Calculated properties

When Cs2Te5 (No. 63) is calculated with r2SCAN and r2SCAN+rVV10, the electronic permittivity is 9.85, the ionic permittivity is 8.03, the refractive index is 3.14, the birefringence is 0.673, the reflectance below the gap is 0.267 and the electronic polarisability is 52.1 Å³ per formula unit.
When Na2C3O2 (No. 15) is calculated with r2SCAN meta-GGA, the electronic permittivity is 2.57, the ionic permittivity is 2.84, the refractive index is 1.60, the birefringence is 0.280, the reflectance below the gap is 0.053 and the electronic polarisability is 7.64 Å³ per formula unit.
When Ir2TaScSb2 (No. 31) is calculated with r2SCAN meta-GGA, the electronic permittivity is 15.1, the ionic permittivity is 6.26, the refractive index is 3.88, the birefringence is 0.006, the reflectance below the gap is 0.349 and the electronic polarisability is 24.0 Å³ per formula unit.
We ran HSE06 hybrid DFT on In2BaO4 (No. 14) and found that its electronic permittivity is 4.10, its refractive index is 2.03, its birefringence is 0.019, its reflectance below the gap is 0.115 and its electronic polarisability is 12.6 Å³ per formula unit.
When ferroelectric sodium nitrite is calculated with r2SCAN meta-GGA, the electronic permittivity is 2.19, the ionic permittivity is 2.35, the refractive index is 1.48, the birefringence is 0.289, the reflectance below the gap is 0.037 and the electronic polarisability is 3.51 Å³ per formula unit. Measurements on it find a refractive index of 1.34 (orthorhombic, single crystal, least principal value).
We ran r2SCAN meta-GGA on Ni4TiZr2Sb4 (No. 121) and found that its electronic permittivity is 18.8, its ionic permittivity is 4.37, its refractive index is 4.34, its birefringence is 0.050, its reflectance below the gap is 0.391 and its electronic polarisability is 43.9 Å³ per formula unit.
We ran r2SCAN and r2SCAN+rVV10 on Mo2Sb2O11 (R-3m) (remark: has imaginary modes) and found that its electronic permittivity is 3.59, its refractive index is 1.90, its birefringence is 0.100, its reflectance below the gap is 0.096, its electronic polarisability is 24.9 Å³ per formula unit and its highest polar longitudinal frequency is 1031 cm-1.
When Ag2Ba2SeS2 (No. 12) is calculated with r2SCAN and r2SCAN+rVV10, the electronic permittivity is 6.14, the ionic permittivity is 5.68, the refractive index is 2.48, the birefringence is 0.147, the reflectance below the gap is 0.180 and the electronic polarisability is 29.5 Å³ per formula unit.
When Ba2O2F2 (No. 12) is calculated with r2SCAN meta-GGA, the electronic permittivity is 2.70, the ionic permittivity is 5.85, the refractive index is 1.64, the birefringence is 0.062, the reflectance below the gap is 0.059 and the electronic polarisability is 9.75 Å³ per formula unit.
When barium aluminum borate difluoride (No. 176) is calculated with HSE06 hybrid DFT, the electronic permittivity is 2.61, the refractive index is 1.61, the birefringence is 0.040, the reflectance below the gap is 0.055 and the electronic polarisability is 8.07 Å³ per formula unit.
We ran r2SCAN and HSE06 on La3CoSiS7 (P63) and found that its electronic permittivity is 6.32, its ionic permittivity is 9.72, its refractive index is 2.51, its birefringence is 0.018, its reflectance below the gap is 0.186 and its electronic polarisability is 40.7 Å³ per formula unit.
When NbY3O7 (No. 20) is calculated with HSE06 hybrid DFT, the electronic permittivity is 4.10, the refractive index is 2.03, the birefringence is 0.041, the reflectance below the gap is 0.115 and the electronic polarisability is 17.8 Å³ per formula unit.
We ran r2SCAN meta-GGA on PdZnMgO4 (No. 74) and found that its electronic permittivity is 5.78, its ionic permittivity is 4.89, its refractive index is 2.41, its birefringence is 0.396, its reflectance below the gap is 0.170 and its electronic polarisability is 11.1 Å³ per formula unit.
When CuLaSrSe3 (No. 63) is calculated with r2SCAN and r2SCAN+rVV10, the electronic permittivity is 6.63, the ionic permittivity is 7.45, the refractive index is 2.58, the birefringence is 0.176, the reflectance below the gap is 0.194 and the electronic polarisability is 24.4 Å³ per formula unit.
We ran HSE06 hybrid DFT on UH4C8O6 (P-1) and found that its electronic permittivity is 3.13, its refractive index is 1.77, its birefringence is 0.404, its reflectance below the gap is 0.077 and its electronic polarisability is 21.6 Å³ per formula unit.
When SnHf3O8 (No. 3) is calculated with HSE06 hybrid DFT, the electronic permittivity is 4.08, the refractive index is 2.02, the birefringence is 0.062, the reflectance below the gap is 0.114 and the electronic polarisability is 17.6 Å³ per formula unit.